Computed values

Crystal; Method; Remark; Result
Ru(CH₃C(CH)CHC(CH₂)CH₃) adsorbate on the Ru(0001) slab; RPBE//rev-vdW-DF2; the same calculation in rev-vdW-DF2 missed its lab check; energy of formation from Ru(s), CH₄(g) and H₂(g) 8.44 eV
CH₃C(C)(CH₃)NH₂(ads) on Mo(110); optB88-vdW//rev-vdW-DF2; the same calculation in rev-vdW-DF2 missed its lab check; formation energy relative to CH₄(g), NH₃(g) and H₂(g) 1.66 eV